Simulation summary

hexagonal Ta2Hf3Ge3 (P63/mcm), neutral vacant Ta site, 32-atom supercell | DFT-PBEsol | near-Fermi-level density of states (DOS, window half-width ≈ 0.4 eV): 0.522 states/eV per atom
tetragonal Ir2Hf2La (I4/mmm), neutral antisite Hf on the La sublattice, 25-atom supercell | r2SCAN+SOC | near-Fermi-level density of states (DOS, window half-width ≈ 0.4 eV): 0.766 states/eV per atom
TaW3Mo4 (Pmmm), neutral W vacancy (site 1 of 2), 32-atom cell | r2SCAN+SOC | near-Fermi-level density of states (DOS, window half-width ≈ 0.4 eV): 0.541 states/eV per atom
tetragonal IrBaGe3 (I4mm) | DFT-PBEsol | near-Fermi-level density of states (DOS, window half-width ≈ 0.4 eV): 0.389 states/eV per atom
monoclinic Mo3NbS8 (Cm) | rVV10 | near-Fermi-level density of states (DOS, window half-width ≈ 0.4 eV): 0.327 states/eV per atom
orthorhombic Cu2SrO3 (Cmmm), Br-on-O substitution (6-fold site), 1 of 18 replaced | DFT (r2SCAN) | near-Fermi-level density of states (DOS, window half-width ≈ 0.4 eV): 0.317 states/eV per atom
Ti2NbMo3N6 (R3), W substituting for Ti (site 1 of 2), 1 in 8 | DFT (r2SCAN) | near-Fermi-level density of states (DOS, window half-width ≈ 0.4 eV): 0.357 states/eV per atom
tetragonal Ru3NbTaTi (P4mm) | vdW-DF-cx | near-Fermi-level density of states (DOS, window half-width ≈ 0.4 eV): 0.755 states/eV per atom
cubic TiNaCs2F6 (Fm-3m), neutral native Ti interstitial, 30-atom supercell | DFT-PBEsol (remark: doubtful) | near-Fermi-level density of states (DOS, window half-width ≈ 0.4 eV): 0.340 states/eV per atom | net spin magnetic moment per cell: 3.284 μB
tetragonal CuRuSc4 (P4/mmm) | r2SCAN-L | near-Fermi-level density of states (DOS, window half-width ≈ 0.4 eV): 0.969 states/eV per atom
Ta5Si3N (P63/mcm), neutral Ta vacancy (8-fold site), 36-atom cell | r2SCAN+SOC | near-Fermi-level density of states (DOS, window half-width ≈ 0.4 eV): 0.371 states/eV per atom
Fe3Co5 (P4mm) | vdW-DF2 | near-Fermi-level density of states (DOS, window half-width ≈ 0.4 eV): 1.079 states/eV per atom | electron spin polarization in an energy window around EF: -62.86 % | largest atomic spin magnetic moment: 2.632 μB
NbWMoCo5 (Amm2), neutral Nb vacancy, 32-atom cell | hybrid DFT (HSE06) | near-Fermi-level density of states (DOS, window half-width ≈ 0.4 eV): 0.497 states/eV per atom | electron spin polarization in an energy window around EF: -2.14 % | net spin magnetic moment per cell: 30.59 μB | largest atomic spin magnetic moment: 1.914 μB
orthorhombic Pd2O3 (Cmmm), neutral C interstitial, 30-atom supercell | DFT (r2SCAN) | near-Fermi-level density of states (DOS, window half-width ≈ 0.4 eV): 0.396 states/eV per atom
monoclinic AuPt2CaO6 (C2/m), C-on-O substitution (3-fold site), 1 of 18 replaced | DFT-PBEsol | near-Fermi-level density of states (DOS, window half-width ≈ 0.4 eV): 0.295 states/eV per atom
Ta2MoAlN2 (P21/m), Ti substituting for Ta (site 1 of 2), 1 in 8 | DFT (r2SCAN) | near-Fermi-level density of states (DOS, window half-width ≈ 0.4 eV): 0.343 states/eV per atom